Computed values

## O₃ adsorbed on Rh(111) with an O precoverage of 9.9 nm⁻², in-plane cell area 1.01 nm²
rev-vdW-DF2 results
remark: the layer rearranges into a higher form than its reference, and a lower one may exist; it may split as it lands; the search may have missed a lower arrangement of the layer
shortest bond from adsorbate O to surface Rh: 1.98 Å
O-O bond length within the adsorbate: 1.41 Å